First-principles data

formula & symmetry & method & bulk modulus [GPa] \\
\hline
BaCaOS & P63mc & PBEsol+D3(BJ) & 58 \\
Li2HgSiSSe3 & Cm & PET-MAD-S 1.6 (machine-learned potential) & 38 \\
tetragonal Hf-Co-Mg-Ag compound Hf$_8$Co$_2$MgAg & I4/mmm, #139 & PBEsol & 117 \\
orthorhombic InB$_4$Sb$_5$ & Imm2, #44 & PBEsol & 84 \\
hexagonal Na$_2$Rb$_4$AsP & P-6m2, #187 & PBEsol & 15 \\
tetragonal HfSnSe (hafnium tin selenide) & P4/nmm, #129 & PBEsol & 108 \\
tetragonal In$_2$BC$_2$ & I4/mmm, #139 & PET-OMat-S (machine-learned potential) & 90 \\
cubic Zr-Pt-Cu-Al compound ZrPtCuAl & F-43m, #216 & MACE-MPA-0 (machine-learned potential) & 155 \\